Relaxed structures from a DFT study of NH2NH adsorbed on Ru(10-15) precovered with 8.9 O per nm²

They can include metastable forms and reference structures, such as a clean host or a free molecule. Learned potentials proposed many of the starting structures, and made any amorphous part.

A slab (H3N2O12Ru80), relaxed in rev-vdW-DF2 with the first 40 atoms held:
97
Lattice="12.5651 0 0 -1.1695 10.7792 0 0 0 22.5" pbc="T T F"
Ru 6.883 0.747 6
Ru 6.591 3.442 6
Ru 6.299 6.136 6
Ru 6.006 8.831 6
Ru 0.308 0.034 6.134
Ru 0.016 2.728 6.134
Ru -0.276 5.423 6.134
Ru -0.569 8.118 6.134
Ru 4.544 1.856 6.804
Ru 4.252 4.551 6.804
Ru 3.96 7.246 6.804
Ru 3.667 9.941 6.804
Ru 10.535 1.143 6.937
Ru 10.242 3.838 6.937
Ru 9.95 6.533 6.937
Ru 9.657 9.227 6.937
Ru 2.498 0.271 7.607
Ru 2.205 2.966 7.607
Ru 1.913 5.661 7.607
Ru 1.621 8.355 7.607
Ru 8.196 2.252 7.741
Ru 7.903 4.947 7.741
Ru 7.611 7.642 7.741
Ru 7.318 10.337 7.741
Ru 0.159 1.381 8.411
Ru -0.134 4.075 8.411
Ru -0.426 6.77 8.411
Ru -0.718 9.465 8.411
Ru 6.149 0.667 8.544
Ru 5.857 3.362 8.544
Ru 5.564 6.057 8.544
Ru 5.272 8.752 8.544
Ru 10.385 2.49 9.214
Ru 10.092 5.185 9.214
Ru 9.8 7.88 9.214
Ru 9.508 10.574 9.214
Ru 3.81 1.777 9.348
Ru 3.518 4.471 9.348
Ru 3.225 7.166 9.348
Ru 2.933 9.861 9.348
Ru 8.342 0.909 10.001
Ru 8.046 3.595 10.003
Ru 7.764 6.291 10.009
Ru 7.47 8.994 10.006
Ru 1.772 0.201 10.123
Ru 1.485 2.892 10.133
Ru 1.185 5.577 10.116
Ru 0.895 8.274 10.095
Ru 5.978 2.018 10.81
Ru 5.679 4.702 10.81
Ru 5.391 7.404 10.805
Ru 5.109 10.102 10.799
Ru 11.976 1.306 10.931
Ru 11.685 3.985 10.934
Ru 11.394 6.691 10.959
Ru 11.089 9.374 10.971
Ru 3.936 0.427 11.588
Ru 3.64 3.12 11.585
Ru 3.34 5.83 11.588
Ru 3.066 8.511 11.571
Ru 9.704 2.411 11.843
Ru 9.387 5.113 11.832
Ru 9.07 7.798 11.832
Ru 8.812 10.495 11.844
Ru 1.702 1.525 12.34
Ru 1.413 4.27 12.345
Ru 1.034 6.984 12.341
Ru 0.777 9.608 12.313
Ru 7.494 0.817 12.511
Ru 7.187 3.507 12.521
Ru 6.874 6.2 12.518
Ru 6.596 8.898 12.517
O 9.314 1.011 13.244
Ru 11.997 2.631 13.184
O 9.016 3.708 13.229
Ru 11.645 5.375 13.222
O 8.67 6.396 13.22
O 8.4 9.083 13.23
Ru 11.099 10.72 13.242
Ru 4.671 7.335 13.347
Ru 11.399 7.967 13.274
Ru 4.409 10.034 13.334
Ru 5.269 1.939 13.35
Ru 4.971 4.63 13.353
O 0.382 4.169 14.05
O 0.739 1.385 14.086
N 0.715 7.811 14.251
N 1.286 9.118 14.38
O 10.906 6.469 14.502
O 10.761 9.432 14.491
H 2.3 9.045 14.623
O 5.149 0.548 14.675
O 4.949 3.264 14.692
O 4.594 5.971 14.679
O 4.099 8.648 14.657
H 0.724 7.275 15.132
H 0.783 9.674 15.089

A slab (H3N2O12Ru80), relaxed in rev-vdW-DF2 with the first 40 atoms held:
97
Lattice="12.5651 0 0 -1.1695 10.7792 0 0 0 22.5" pbc="T T F"
Ru 6.883 0.747 6
Ru 6.591 3.442 6
Ru 6.299 6.136 6
Ru 6.006 8.831 6
Ru 0.308 0.034 6.134
Ru 0.016 2.728 6.134
Ru -0.276 5.423 6.134
Ru -0.569 8.118 6.134
Ru 4.544 1.856 6.804
Ru 4.252 4.551 6.804
Ru 3.96 7.246 6.804
Ru 3.667 9.941 6.804
Ru 10.535 1.143 6.937
Ru 10.242 3.838 6.937
Ru 9.95 6.533 6.937
Ru 9.657 9.227 6.937
Ru 2.498 0.271 7.607
Ru 2.205 2.966 7.607
Ru 1.913 5.661 7.607
Ru 1.621 8.355 7.607
Ru 8.196 2.252 7.741
Ru 7.903 4.947 7.741
Ru 7.611 7.642 7.741
Ru 7.318 10.337 7.741
Ru 0.159 1.381 8.411
Ru -0.134 4.075 8.411
Ru -0.426 6.77 8.411
Ru -0.718 9.465 8.411
Ru 6.149 0.667 8.544
Ru 5.857 3.362 8.544
Ru 5.564 6.057 8.544
Ru 5.272 8.752 8.544
Ru 10.385 2.49 9.214
Ru 10.092 5.185 9.214
Ru 9.8 7.88 9.214
Ru 9.508 10.574 9.214
Ru 3.81 1.777 9.348
Ru 3.518 4.471 9.348
Ru 3.225 7.166 9.348
Ru 2.933 9.861 9.348
Ru 8.374 0.912 10.017
Ru 8.045 3.6 9.987
Ru 7.758 6.293 10.006
Ru 7.47 8.995 9.992
Ru 1.776 0.202 10.122
Ru 1.493 2.897 10.144
Ru 1.163 5.566 10.102
Ru 0.896 8.268 10.111
Ru 5.981 2.022 10.802
Ru 5.668 4.691 10.822
Ru 5.376 7.407 10.814
Ru 5.108 10.102 10.794
Ru 11.949 1.298 10.917
Ru 11.69 3.994 10.919
Ru 11.402 6.694 10.971
Ru 11.102 9.366 10.951
Ru 3.93 0.427 11.609
Ru 3.657 3.097 11.598
Ru 3.397 5.836 11.619
Ru 3.078 8.543 11.571
Ru 9.689 2.361 11.777
Ru 9.38 5.119 11.827
Ru 9.069 7.801 11.825
Ru 8.795 10.556 11.781
Ru 1.655 1.535 12.339
Ru 0.768 9.616 12.311
Ru 1.336 4.222 12.401
Ru 7.534 0.821 12.452
Ru 7.219 3.479 12.5
Ru 6.889 6.204 12.508
Ru 1.005 7.021 12.451
Ru 6.608 8.929 12.497
Ru 11.924 2.603 13.173
O 9.056 3.617 13.201
O 8.657 6.403 13.233
O 8.405 9.186 13.189
Ru 11.051 10.717 13.229
Ru 11.578 5.373 13.259
O 2.292 5.731 13.264
Ru 11.364 8.012 13.278
Ru 4.415 10.035 13.337
Ru 5.294 1.951 13.351
Ru 5.068 4.606 13.373
Ru 4.739 7.388 13.358
O 0.682 1.371 14.085
O 0.229 4.115 14.109
N 0.641 7.907 14.3
N 1.248 9.199 14.401
O 10.851 6.497 14.501
O 10.68 9.456 14.501
H 2.258 9.11 14.65
O 5.161 0.558 14.67
O 5.097 3.268 14.732
O 4.806 5.996 14.669
O 4.122 8.663 14.68
H 0.752 9.789 15.087
H 0.704 7.353 15.169

A slab (H3N2O12Ru80), relaxed in rev-vdW-DF2 with the first 40 atoms held:
97
Lattice="12.5651 0 0 -1.1695 10.7792 0 0 0 22.5" pbc="T T F"
Ru 6.883 0.747 6
Ru 6.591 3.442 6
Ru 6.299 6.136 6
Ru 6.006 8.831 6
Ru 0.308 0.034 6.134
Ru 0.016 2.728 6.134
Ru -0.276 5.423 6.134
Ru -0.569 8.118 6.134
Ru 4.544 1.856 6.804
Ru 4.252 4.551 6.804
Ru 3.96 7.246 6.804
Ru 3.667 9.941 6.804
Ru 10.535 1.143 6.937
Ru 10.242 3.838 6.937
Ru 9.95 6.533 6.937
Ru 9.657 9.227 6.937
Ru 2.498 0.271 7.607
Ru 2.205 2.966 7.607
Ru 1.913 5.661 7.607
Ru 1.621 8.355 7.607
Ru 8.196 2.252 7.741
Ru 7.903 4.947 7.741
Ru 7.611 7.642 7.741
Ru 7.318 10.337 7.741
Ru 0.159 1.381 8.411
Ru -0.134 4.075 8.411
Ru -0.426 6.77 8.411
Ru -0.718 9.465 8.411
Ru 6.149 0.667 8.544
Ru 5.857 3.362 8.544
Ru 5.564 6.057 8.544
Ru 5.272 8.752 8.544
Ru 10.385 2.49 9.214
Ru 10.092 5.185 9.214
Ru 9.8 7.88 9.214
Ru 9.508 10.574 9.214
Ru 3.81 1.777 9.348
Ru 3.518 4.471 9.348
Ru 3.225 7.166 9.348
Ru 2.933 9.861 9.348
Ru 8.339 0.913 10.013
Ru 8.053 3.6 10.003
Ru 7.759 6.291 10.01
Ru 7.458 8.995 10.001
Ru 1.78 0.181 10.101
Ru 1.473 2.907 10.13
Ru 1.178 5.562 10.149
Ru 0.905 8.271 10.118
Ru 5.987 2.016 10.814
Ru 5.707 4.713 10.79
Ru 5.391 7.406 10.814
Ru 5.092 10.107 10.819
Ru 11.96 1.298 10.928
Ru 11.684 3.994 10.936
Ru 11.389 6.685 10.939
Ru 11.089 9.379 10.934
Ru 3.646 3.096 11.521
Ru 3.902 0.407 11.591
Ru 3.33 5.856 11.578
Ru 3.058 8.514 11.606
Ru 9.675 2.415 11.838
Ru 9.388 5.109 11.837
Ru 9.115 7.81 11.832
Ru 8.815 10.508 11.836
Ru 1.63 1.522 12.279
Ru 1.103 6.923 12.341
Ru 0.8 9.625 12.324
Ru 7.486 0.82 12.529
Ru 1.544 4.193 12.547
Ru 6.928 6.219 12.508
Ru 6.609 8.907 12.51
Ru 7.124 3.516 12.643
O 9.3 1.012 13.246
Ru 11.967 2.647 13.172
O 9.025 3.711 13.229
Ru 11.68 5.34 13.165
O 8.731 6.411 13.243
Ru 11.38 8.039 13.169
O 8.435 9.101 13.234
Ru 11.092 10.752 13.17
Ru 4.965 4.637 13.297
Ru 5.206 2.016 13.362
Ru 4.714 7.35 13.353
Ru 4.406 10.056 13.362
O 0.71 1.438 14.099
N 3.078 4.021 14.083
O 0.312 4.114 14.143
O 0.102 6.815 14.068
O -0.2 9.513 14.066
O 6.196 3.436 14.455
N 3.429 2.715 14.628
O 5.261 0.591 14.686
H 2.6 2.098 14.701
O 4.755 6.013 14.681
O 4.441 8.69 14.7
H 2.805 4.651 14.856
H 3.842 2.837 15.565

A slab (H3N2O12Ru80), relaxed in rev-vdW-DF2 with the first 40 atoms held:
97
Lattice="12.5651 0 0 -1.1695 10.7792 0 0 0 22.5" pbc="T T F"
Ru 6.883 0.747 6
Ru 6.591 3.442 6
Ru 6.299 6.136 6
Ru 6.006 8.831 6
Ru 0.308 0.034 6.134
Ru 0.016 2.728 6.134
Ru -0.276 5.423 6.134
Ru -0.569 8.118 6.134
Ru 4.544 1.856 6.804
Ru 4.252 4.551 6.804
Ru 3.96 7.246 6.804
Ru 3.667 9.941 6.804
Ru 10.535 1.143 6.937
Ru 10.242 3.838 6.937
Ru 9.95 6.533 6.937
Ru 9.657 9.227 6.937
Ru 2.498 0.271 7.607
Ru 2.205 2.966 7.607
Ru 1.913 5.661 7.607
Ru 1.621 8.355 7.607
Ru 8.196 2.252 7.741
Ru 7.903 4.947 7.741
Ru 7.611 7.642 7.741
Ru 7.318 10.337 7.741
Ru 0.159 1.381 8.411
Ru -0.134 4.075 8.411
Ru -0.426 6.77 8.411
Ru -0.718 9.465 8.411
Ru 6.149 0.667 8.544
Ru 5.857 3.362 8.544
Ru 5.564 6.057 8.544
Ru 5.272 8.752 8.544
Ru 10.385 2.49 9.214
Ru 10.092 5.185 9.214
Ru 9.8 7.88 9.214
Ru 9.508 10.574 9.214
Ru 3.81 1.777 9.348
Ru 3.518 4.471 9.348
Ru 3.225 7.166 9.348
Ru 2.933 9.861 9.348
Ru 8.341 0.905 10.006
Ru 8.053 3.597 10.006
Ru 7.755 6.293 10.003
Ru 7.464 8.99 10.005
Ru 1.776 0.195 10.122
Ru 1.486 2.89 10.118
Ru 1.196 5.58 10.113
Ru 0.901 8.282 10.116
Ru 5.978 2.011 10.807
Ru 5.686 4.705 10.799
Ru 5.394 7.405 10.8
Ru 5.111 10.098 10.801
Ru 11.97 1.297 10.946
Ru 11.689 4.005 10.951
Ru 11.397 6.697 10.954
Ru 11.105 9.366 10.957
Ru 3.93 0.43 11.592
Ru 3.639 3.12 11.592
Ru 3.345 5.814 11.594
Ru 3.055 8.514 11.595
Ru 9.407 5.098 11.838
Ru 9.114 7.807 11.838
Ru 9.693 2.413 11.853
Ru 8.817 10.498 11.852
Ru 1.703 1.554 12.339
Ru 1.388 4.246 12.342
Ru 1.163 6.94 12.313
Ru 0.838 9.636 12.342
Ru 7.486 0.812 12.516
Ru 7.194 3.508 12.51
Ru 6.868 6.197 12.505
Ru 6.609 8.893 12.512
Ru 11.975 2.664 13.176
Ru 11.697 5.387 13.21
O 8.666 6.384 13.218
Ru 11.401 8.01 13.237
Ru 11.1 10.75 13.174
O 9.302 1.007 13.25
O 9.005 3.707 13.26
O 8.423 9.085 13.252
Ru 5.286 1.936 13.355
Ru 4.991 4.624 13.354
Ru 4.699 7.33 13.354
Ru 4.409 10.021 13.354
O 0.286 6.842 14.042
O 0.703 1.441 14.061
O 0.406 4.118 14.091
O -0.172 9.538 14.053
O 5.247 0.569 14.694
O 4.961 3.264 14.7
O 4.679 5.959 14.694
O 4.39 8.656 14.699
H 9.457 7.522 14.815
N 10.641 5.954 15.035
N 10.462 7.379 14.975
H 9.749 5.45 15.112
H 11.262 5.727 15.821

A slab (H3N2O12Ru80), relaxed in rev-vdW-DF2 with the first 40 atoms held:
97
Lattice="12.5651 0 0 -1.1695 10.7792 0 0 0 22.5" pbc="T T F"
Ru 6.883 0.747 6
Ru 6.591 3.442 6
Ru 6.299 6.136 6
Ru 6.006 8.831 6
Ru 0.308 0.034 6.134
Ru 0.016 2.728 6.134
Ru -0.276 5.423 6.134
Ru -0.569 8.118 6.134
Ru 4.544 1.856 6.804
Ru 4.252 4.551 6.804
Ru 3.96 7.246 6.804
Ru 3.667 9.941 6.804
Ru 10.535 1.143 6.937
Ru 10.242 3.838 6.937
Ru 9.95 6.533 6.937
Ru 9.657 9.227 6.937
Ru 2.498 0.271 7.607
Ru 2.205 2.966 7.607
Ru 1.913 5.661 7.607
Ru 1.621 8.355 7.607
Ru 8.196 2.252 7.741
Ru 7.903 4.947 7.741
Ru 7.611 7.642 7.741
Ru 7.318 10.337 7.741
Ru 0.159 1.381 8.411
Ru -0.134 4.075 8.411
Ru -0.426 6.77 8.411
Ru -0.718 9.465 8.411
Ru 6.149 0.667 8.544
Ru 5.857 3.362 8.544
Ru 5.564 6.057 8.544
Ru 5.272 8.752 8.544
Ru 10.385 2.49 9.214
Ru 10.092 5.185 9.214
Ru 9.8 7.88 9.214
Ru 9.508 10.574 9.214
Ru 3.81 1.777 9.348
Ru 3.518 4.471 9.348
Ru 3.225 7.166 9.348
Ru 2.933 9.861 9.348
Ru 8.359 0.899 10.002
Ru 8.066 3.592 10.031
Ru 7.747 6.31 10.009
Ru 7.454 8.991 10.007
Ru 1.77 0.206 10.131
Ru 1.178 5.56 10.114
Ru 0.906 8.264 10.119
Ru 1.489 2.896 10.159
Ru 5.986 2.027 10.8
Ru 5.681 4.716 10.799
Ru 5.397 7.4 10.822
Ru 5.101 10.093 10.802
Ru 11.95 1.283 10.924
Ru 11.68 3.988 10.933
Ru 11.401 6.701 10.939
Ru 11.102 9.394 10.938
Ru 3.923 0.419 11.618
Ru 3.659 3.115 11.614
Ru 3.074 8.545 11.586
Ru 9.328 5.129 11.706
Ru 3.403 5.816 11.659
Ru 9.601 2.377 11.848
Ru 9.065 7.761 11.8
Ru 8.802 10.507 11.78
Ru 0.756 9.601 12.323
Ru 1.658 1.542 12.359
Ru 1.316 4.221 12.405
Ru 0.969 7.003 12.436
Ru 7.569 0.903 12.484
Ru 7.373 3.433 12.544
Ru 6.981 6.234 12.5
Ru 6.615 8.895 12.511
Ru 11.877 2.628 13.157
Ru 11.422 5.349 13.18
Ru 11.369 7.999 13.205
O 8.416 9.102 13.185
Ru 5.181 1.925 13.349
O 2.236 5.727 13.27
Ru 4.416 10.061 13.35
Ru 11.022 10.754 13.254
Ru 4.993 4.606 13.441
O 9.692 6.275 13.373
Ru 4.699 7.379 13.362
O 8.614 2.224 13.623
O 6.909 4.848 13.886
O 0.651 1.414 14.08
O 0.128 4.215 14.08
N 0.59 7.848 14.306
N 1.21 9.143 14.403
O 10.653 9.386 14.425
O 4.991 0.52 14.662
O 4.633 3.182 14.668
O 4.477 6.022 14.665
O 4.073 8.677 14.659
H 2.221 9.049 14.653
H 0.738 7.275 15.149
H 0.722 9.738 15.09

A slab (H3N2O12Ru80), relaxed in rev-vdW-DF2 with the first 40 atoms held:
97
Lattice="12.5651 0 0 -1.1695 10.7792 0 0 0 22.5" pbc="T T F"
Ru 6.883 0.747 6
Ru 6.591 3.442 6
Ru 6.299 6.136 6
Ru 6.006 8.831 6
Ru 0.308 0.034 6.134
Ru 0.016 2.728 6.134
Ru -0.276 5.423 6.134
Ru -0.569 8.118 6.134
Ru 4.544 1.856 6.804
Ru 4.252 4.551 6.804
Ru 3.96 7.246 6.804
Ru 3.667 9.941 6.804
Ru 10.535 1.143 6.937
Ru 10.242 3.838 6.937
Ru 9.95 6.533 6.937
Ru 9.657 9.227 6.937
Ru 2.498 0.271 7.607
Ru 2.205 2.966 7.607
Ru 1.913 5.661 7.607
Ru 1.621 8.355 7.607
Ru 8.196 2.252 7.741
Ru 7.903 4.947 7.741
Ru 7.611 7.642 7.741
Ru 7.318 10.337 7.741
Ru 0.159 1.381 8.411
Ru -0.134 4.075 8.411
Ru -0.426 6.77 8.411
Ru -0.718 9.465 8.411
Ru 6.149 0.667 8.544
Ru 5.857 3.362 8.544
Ru 5.564 6.057 8.544
Ru 5.272 8.752 8.544
Ru 10.385 2.49 9.214
Ru 10.092 5.185 9.214
Ru 9.8 7.88 9.214
Ru 9.508 10.574 9.214
Ru 3.81 1.777 9.348
Ru 3.518 4.471 9.348
Ru 3.225 7.166 9.348
Ru 2.933 9.861 9.348
Ru 8.317 0.906 9.966
Ru 8.084 3.602 10.018
Ru 7.772 6.289 10.002
Ru 7.49 9.008 10.016
Ru 1.75 0.202 10.104
Ru 1.159 5.59 10.125
Ru 0.885 8.249 10.139
Ru 1.488 2.874 10.192
Ru 5.981 2.007 10.806
Ru 5.679 4.705 10.8
Ru 5.39 7.394 10.803
Ru 5.086 10.102 10.81
Ru 11.991 1.31 10.883
Ru 11.664 4.002 10.942
Ru 11.392 6.68 10.91
Ru 11.078 9.391 10.937
Ru 3.97 0.419 11.637
Ru 3.383 5.828 11.614
Ru 3.082 8.511 11.611
Ru 9.677 2.434 11.747
Ru 3.674 3.131 11.659
Ru 9.293 5.08 11.777
Ru 9.01 7.823 11.795
Ru 8.799 10.501 11.752
Ru 0.721 9.585 12.327
Ru 1.311 4.2 12.437
Ru 0.959 7.016 12.45
Ru 7.567 0.796 12.473
Ru 1.566 1.527 12.47
Ru 7.265 3.518 12.464
Ru 7.02 6.301 12.459
Ru 6.716 8.83 12.492
O 9.388 1.046 13.2
Ru 11.876 2.661 13.163
O 2.268 5.734 13.249
Ru 11.271 8.146 13.197
Ru 10.979 10.641 13.212
O 2.852 0.24 13.296
Ru 11.469 5.335 13.328
Ru 5.369 2.005 13.35
Ru 5.082 4.612 13.362
Ru 4.729 7.366 13.354
Ru 4.52 10.009 13.372
O 8.01 7.696 13.585
O 9.643 5.225 13.703
O 0.465 1.404 14.167
O 0.215 4.137 14.16
O -0.119 6.822 14.178
N 7.437 3.528 14.627
O 10.949 9.371 14.636
O 5.428 0.643 14.666
O 4.733 5.935 14.659
O 4.5 8.684 14.737
N 6.007 3.399 14.791
H 7.942 2.727 15.033
H 7.81 4.413 15
H 5.719 3.359 15.779

A slab (O12Ru80), relaxed in rev-vdW-DF2 with the first 40 atoms held:
92
Lattice="12.5651 0 0 -1.1695 10.7792 0 0 0 22.5" pbc="T T F"
Ru 6.883 0.747 6
Ru 6.591 3.442 6
Ru 6.299 6.136 6
Ru 6.006 8.831 6
Ru 0.308 0.034 6.134
Ru 0.016 2.728 6.134
Ru -0.276 5.423 6.134
Ru -0.569 8.118 6.134
Ru 4.544 1.856 6.804
Ru 4.252 4.551 6.804
Ru 3.96 7.246 6.804
Ru 3.667 9.941 6.804
Ru 10.535 1.143 6.937
Ru 10.242 3.838 6.937
Ru 9.95 6.533 6.937
Ru 9.657 9.227 6.937
Ru 2.498 0.271 7.607
Ru 2.205 2.966 7.607
Ru 1.913 5.661 7.607
Ru 1.621 8.355 7.607
Ru 8.196 2.252 7.741
Ru 7.903 4.947 7.741
Ru 7.611 7.642 7.741
Ru 7.318 10.337 7.741
Ru 0.159 1.381 8.411
Ru -0.134 4.075 8.411
Ru -0.426 6.77 8.411
Ru -0.718 9.465 8.411
Ru 6.149 0.667 8.544
Ru 5.857 3.362 8.544
Ru 5.564 6.057 8.544
Ru 5.272 8.752 8.544
Ru 10.385 2.49 9.214
Ru 10.092 5.185 9.214
Ru 9.8 7.88 9.214
Ru 9.508 10.574 9.214
Ru 3.81 1.777 9.348
Ru 3.518 4.471 9.348
Ru 3.225 7.166 9.348
Ru 2.933 9.861 9.348
Ru 8.334 0.908 10.001
Ru 8.044 3.596 10.003
Ru 7.768 6.291 10.017
Ru 7.471 8.994 10.018
Ru 1.764 0.187 10.123
Ru 1.488 2.891 10.131
Ru 1.181 5.58 10.115
Ru 0.881 8.278 10.098
Ru 5.978 2.013 10.81
Ru 5.682 4.707 10.813
Ru 5.39 7.4 10.81
Ru 5.103 10.098 10.805
Ru 11.977 1.29 10.945
Ru 11.681 3.975 10.921
Ru 11.405 6.688 10.956
Ru 11.091 9.393 10.957
Ru 3.926 0.419 11.593
Ru 3.639 3.132 11.588
Ru 3.345 5.802 11.589
Ru 3.042 8.52 11.59
Ru 9.706 2.417 11.841
Ru 9.411 5.103 11.831
Ru 9.083 7.803 11.807
Ru 8.813 10.498 11.834
Ru 1.73 1.528 12.331
Ru 1.079 6.976 12.279
Ru 0.751 9.566 12.3
Ru 1.362 4.274 12.351
Ru 7.482 0.814 12.52
Ru 7.197 3.507 12.519
Ru 6.882 6.199 12.532
Ru 6.573 8.892 12.526
O 9.309 1.006 13.232
Ru 11.984 2.666 13.187
O 9.026 3.706 13.237
Ru 11.715 5.431 13.231
O 8.704 6.403 13.21
O 8.374 9.08 13.204
Ru 11.405 7.948 13.263
Ru 11.094 10.691 13.294
Ru 5.277 1.938 13.354
Ru 4.989 4.622 13.36
Ru 4.68 7.32 13.353
Ru 4.388 10.029 13.355
O 0.717 1.381 14.025
O 0.404 4.133 14.096
O 10.619 9.357 14.42
O 5.226 0.568 14.696
O 4.969 3.263 14.701
O 4.653 5.959 14.693
O 11.464 6.628 14.662
O 4.326 8.651 14.683
